Calculated properties

When YNaSi₂ (space group Amm2, no. 38) is calculated with r2SCAN meta-GGA, the heat of formation is -0.4 eV per atom.